Simulation summary

orthorhombic ScHf2NiCu2Al3 (Amm2, #38), Al(Ni)^× defect, 36-atom cell, μ_i = μ_i(pure element)
functional: DFT (r2SCAN)
ΔE_f: 1.46 eV

YNi4GaAl2 (R-3m)
functional: SevenNet-l3i5 (machine-learned potential)
Voigt–Reuss–Hill shear modulus: 37.18 GPa
VRH-averaged elastic modulus E: 101.6 GPa
C11: 207.1 GPa
C12: 123.2 GPa
C13: 96.37 GPa
C33: 138.9 GPa

Hf2Sn3S10 (P-3m1), neutral S vacancy (site 5 of 5), 45-atom cell
functional: r2SCAN+D3(BJ)
mean outward relaxation of the nearest neighbours around the defect: 0.049 angstrom
max. displacement of host atoms: 0.659 angstrom

CoV (Pm-3m), (110) surface, 10.1 Å film
functional: DFT-PBEsol
work function φ: 4.63 eV

trigonal TiMoSiC3 (P3m1, #156), Mo(Ti)^× defect (site 1 of 2), 48-atom cell, μ_i = μ_i(pure element)
functional: hybrid DFT (HSE06)
remark: doubtful: it includes the strain energy of another functional's geometry
ΔE_f: 2.69 eV

tetragonal Y3Si2 (P4/mbm, #127), La(Y) defect (4-fold site), 1-in-18 replacement
functional: hybrid DFT (HSE06)
energy of substitution: 0.82 eV

(010) monoclinic Pb4Cd2S3Se3 surface (C2/m, #12), t_film = 12.4 Å
functional: DFT (LDA)
remark: doubtful: it includes the strain energy of another functional's geometry
surface energy per unit area: 0.53 J m⁻²

hexagonal Ni7Ge4 (P-6m2, #187)
functional: MVS
density of states within about 0.4 eV of the Fermi energy: 0.531 states/eV per atom

rhombohedral Pd3AuSn2Sb6 (R-3, #148), Ag(Pd) defect, 1-in-6 replacement
functional: BLYP
density of states within about 0.4 eV of the Fermi energy: 0.458 states/eV per atom

(10-10) rhombohedral Sc4RuZnGa2 surface (R-3m, #166), t_film = 5.3 Å
functional: BEEF-vdW
density of states within about 0.2 eV of the Fermi energy: 0.757 states/eV per atom

YRh2Sn (I4/mmm), (100) surface, 4.5 Å film
functional: TM
remark: doubtful: it includes the strain energy of another functional's geometry
surface energy per unit area: 1.38 J m⁻²

TiAl3N4 (I4/mmm), (100) surface, 4.1 Å film
functional: hybrid DFT (HSE06)
remark: doubtful
work function φ: 2.09 eV